Computed values

formula & space group & functional & calculated band gap [eV] \\
\hline
rhombohedral As$_2$Ga$_7$P$_2$Sb$_3$ & R3m, #160 & PBE0 & 0.8 \\